Calculated properties

formula & symmetry & system & theory & result \\
\hline
LuZnPO & R-3m & temperature: 300 & r2SCAN+rVV10 & lattice contribution to the thermal conductivity at room temperature, maximized over direction (Boltzmann equation, r2SCAN functional) 8.16 W/m-K; average lattice thermal conductivity κ$_L$ at room temperature without isotope scattering (Boltzmann transport equation, r2SCAN) 7.07 W/m-K; four-phonon scattering rate of heat-carrying phonons normalized to their total rate at room temperature (Boltzmann equation, r2SCAN functional) 7.4 %; phonon mean free path at which the normalized cumulative κ$_L$ reaches 0.5 (BTE with r2SCAN, T = 300 K) 40.5 nm; lattice thermal conductivity along the a axis at room temperature from the Boltzmann transport equation with r2SCAN 8.16 W/m-K; lattice thermal cond. κ$_{latt}$ ∥ b (T = 300 K, r2SCAN, Boltzmann eq.) 8.16 W/m-K \\
MgGa$_2$GeN$_4$ & No. 121 & temperature: 300 & DFT-r2SCAN & lattice contribution to the thermal conductivity at room temperature, maximized over direction (Boltzmann equation, r2SCAN functional) 91.74 W/m-K; average lattice thermal conductivity κ$_L$ at room temperature without isotope scattering (Boltzmann transport equation, r2SCAN) 99.40 W/m-K; four-phonon scattering rate of heat-carrying phonons normalized to their total rate at room temperature (Boltzmann equation, r2SCAN functional) 2.3 %; phonon mean free path at which the normalized cumulative κ$_L$ reaches 0.5 (BTE with r2SCAN, T = 300 K) 323.9 nm; lattice thermal conductivity along the a axis at room temperature from the Boltzmann transport equation with r2SCAN 91.16 W/m-K; lattice thermal cond. κ$_{latt}$ ∥ b (T = 300 K, r2SCAN, Boltzmann eq.) 91.16 W/m-K \\
orthorhombic-I ZrO$_2$ & - & - & DFT-r2SCAN & lattice contribution to the thermal conductivity at room temperature, maximized over direction (Boltzmann equation, r2SCAN functional) 11.76 W/m-K \\
Cs$_2$MoSiN$_4$ & No. 216 & temperature: 300 & DFT-r2SCAN & lattice contribution to the thermal conductivity at room temperature, maximized over direction (Boltzmann equation, r2SCAN functional) 7.17 W/m-K; average lattice thermal conductivity κ$_L$ at room temperature without isotope scattering (Boltzmann transport equation, r2SCAN) 7.26 W/m-K; four-phonon scattering rate of heat-carrying phonons normalized to their total rate at room temperature (Boltzmann equation, r2SCAN functional) 13.1 %; phonon mean free path at which the normalized cumulative κ$_L$ reaches 0.5 (BTE with r2SCAN, T = 300 K) 6.8 nm; lattice thermal conductivity along the a axis at room temperature from the Boltzmann transport equation with r2SCAN 7.17 W/m-K; lattice thermal cond. κ$_{latt}$ ∥ b (T = 300 K, r2SCAN, Boltzmann eq.) 7.17 W/m-K \\